DFT (r2SCAN) predicts that the interstitial C-C pair in cubic ruthenium aluminide (space group Pm3̄m) (CsCl structure type, 108-site supercell model, r = 3.64 Å, 1 common host neighbor, both C atoms next to 2 Al and 4 Ru) has a relaxation volume difference ΔΩ_rel (pair minus sum of isolated defects) of 0.0 Å³, a maximum host-atom displacement of 0.44 Å, a q_Bader(C) of -1.54 e and a shortest carbon-aluminum distance of 1.92 Å.
DFT (r2SCAN) gives the substitutional-interstitial Ta-O pair (Ta on the Ru site) in hexagonal ruthenium (space group P6₃/mmc) (96-site supercell, pair distance 1.91 Å, no shared host neighbors, O coordinated to 3 Ru) a relaxation volume difference ΔΩ_rel (pair minus sum of isolated defects) of 0.2 Å³, a maximum host-atom displacement of 0.24 Å, a q_Bader(Ta) of 1.54 e, a shortest tantalum-ruthenium distance of 2.49 Å, a distance of the tantalum atom from its nominal lattice position of 0.35 Å and a q_Bader(O) of -1.05 e.
DFT (r2SCAN) gives the substitutional-interstitial Ni-B pair (Ni on the Cu site) in cubic copper (space group Fm3̄m) (cell with 108 lattice sites, defect–defect distance 3.13 Å, 3 bridging host atoms, B 6-fold coordinated to Cu) a relaxation volume difference ΔΩ_rel (pair minus sum of isolated defects) of 0.0 Å³, a maximum host-atom displacement of 0.16 Å, a q_Bader(Ni) of -0.04 e, a shortest nickel-copper distance of 2.50 Å, a distance of the nickel atom from its nominal lattice position of 0.03 Å and a q_Bader(B) of -0.24 e.
DFT (r2SCAN) gives the arsenic–carbon pair, where arsenic replaces silicon and carbon is displaced from the center of a vacant nickel site, in orthorhombic nickel monosilicide (space group Pnma) (MnP-type, supercell with 96 lattice sites, 1.97 Å apart after relaxation, sites 2.26 Å apart in the perfect lattice, no host neighbours in common, C next to 3 Si and 1 Ni atoms) a relaxation volume difference ΔΩ_rel (pair minus sum of isolated defects) of 0.2 Å³, a maximum host-atom displacement of 0.19 Å, a q_Bader(As) of 0.26 e, a shortest arsenic-nickel distance of 2.28 Å, a distance of the arsenic atom from its nominal lattice position of 0.65 Å and a q_Bader(C) of -2.15 e.